First-principles data

* AsRhRu (F-43m, no. 216): a learned potential, on a structure that the potential relaxed and DFT didn't volume after relaxation with a machine-learning interatomic potential instead of DFT 15.24 A^3/atom, ΔE_f with both energy and relaxation from an ML potential instead of DFT -0.198 eV per atom, machine-learned force field energy above the hull of competing phases (MLFF-optimised geometry, not optimised by DFT) 169 meV atom⁻¹
* Be5CoNi3 (I4mm, no. 107): a learned potential, on a structure that the potential relaxed and DFT didn't volume after relaxation with a machine-learning interatomic potential instead of DFT 8.61 A^3/atom, ΔE_f with both energy and relaxation from an ML potential instead of DFT -0.385 eV per atom, machine-learned force field energy above the hull of competing phases (MLFF-optimised geometry, not optimised by DFT) 24 meV atom⁻¹
* O4Pt2Re (C2/m, no. 12): a learned potential, on a structure that the potential relaxed and DFT didn't volume after relaxation with a machine-learning interatomic potential instead of DFT 11.76 A^3/atom, ΔE_f with both energy and relaxation from an ML potential instead of DFT -0.878 eV per atom, machine-learned force field energy above the hull of competing phases (MLFF-optimised geometry, not optimised by DFT) 152 meV atom⁻¹
* GeIrS2 (P-1, no. 2): a learned potential, on a structure that the potential relaxed and DFT didn't volume after relaxation with a machine-learning interatomic potential instead of DFT 17.79 A^3/atom, ΔE_f with both energy and relaxation from an ML potential instead of DFT -0.394 eV per atom, machine-learned force field energy above the hull of competing phases (MLFF-optimised geometry, not optimised by DFT) 145 meV atom⁻¹
* AlN3V2 (P6_3/mmc, no. 194): a learned potential, on a structure that the potential relaxed and DFT didn't volume after relaxation with a machine-learning interatomic potential instead of DFT 8.35 A^3/atom, ΔE_f with both energy and relaxation from an ML potential instead of DFT -1.248 eV per atom, machine-learned force field energy above the hull of competing phases (MLFF-optimised geometry, not optimised by DFT) 93 meV atom⁻¹
* HgMgSe4 (R-3, no. 148): a learned potential, on a structure that the potential relaxed and DFT didn't volume after relaxation with a machine-learning interatomic potential instead of DFT 23.23 A^3/atom, ΔE_f with both energy and relaxation from an ML potential instead of DFT -0.563 eV per atom, machine-learned force field energy above the hull of competing phases (MLFF-optimised geometry, not optimised by DFT) 57 meV atom⁻¹
* AlSiTi (Cmcm, no. 63): a learned potential, on a structure that the potential relaxed and DFT didn't volume after relaxation with a machine-learning interatomic potential instead of DFT 15.03 A^3/atom, ΔE_f with both energy and relaxation from an ML potential instead of DFT -0.332 eV per atom, machine-learned force field energy above the hull of competing phases (MLFF-optimised geometry, not optimised by DFT) 168 meV atom⁻¹
* CCa3N3 (P3m1, no. 156): a learned potential, on a structure that the potential relaxed and DFT didn't volume after relaxation with a machine-learning interatomic potential instead of DFT 18.75 A^3/atom, ΔE_f with both energy and relaxation from an ML potential instead of DFT -0.771 eV per atom, machine-learned force field energy above the hull of competing phases (MLFF-optimised geometry, not optimised by DFT) 102 meV atom⁻¹
* CaHg2O3 (Cmcm, no. 63): a learned potential, on a structure that the potential relaxed and DFT didn't volume after relaxation with a machine-learning interatomic potential instead of DFT 21.01 A^3/atom, ΔE_f with both energy and relaxation from an ML potential instead of DFT -1.326 eV per atom, machine-learned force field energy above the hull of competing phases (MLFF-optimised geometry, not optimised by DFT) 140 meV atom⁻¹
* HN4ScZr4 (I4/m, no. 87): a learned potential, on a structure that the potential relaxed and DFT didn't volume after relaxation with a machine-learning interatomic potential instead of DFT 11.77 A^3/atom, ΔE_f with both energy and relaxation from an ML potential instead of DFT -1.611 eV per atom, machine-learned force field energy above the hull of competing phases (MLFF-optimised geometry, not optimised by DFT) 91 meV atom⁻¹
* NbVC2 (R-3m): a learned potential, on a structure that the potential relaxed and DFT didn't volume after relaxation with a machine-learning interatomic potential instead of DFT 10.01 A^3/atom, ΔE_f with both energy and relaxation from an ML potential instead of DFT -0.538 eV per atom, machine-learned force field energy above the hull of competing phases (MLFF-optimised geometry, not optimised by DFT) 72 meV atom⁻¹
* Cu12Si3Zn4 (I-43d, no. 220): a learned potential, on a structure that the potential relaxed and DFT didn't volume after relaxation with a machine-learning interatomic potential instead of DFT 12.37 A^3/atom, ΔE_f with both energy and relaxation from an ML potential instead of DFT -0.006 eV per atom, machine-learned force field energy above the hull of competing phases (MLFF-optimised geometry, not optimised by DFT) 82 meV atom⁻¹